Computed values

h-BN (P63/mmc), Al on B's site next to Al on B's site, at the measured lattice, charge +1, spin 1/2, about C2 symmetry, nucleus: N with 2 B at 1.42 to 1.43 Å and 1 Al at 1.77 Å, 2.63 Å from the atom with the most spin, mean of 2 alike by r2SCAN on HSE06 geometries → CQ(¹⁴N) -1.42 MHz, spin-up minus spin-down electron count in the atom's Voronoi cell 0.097 electrons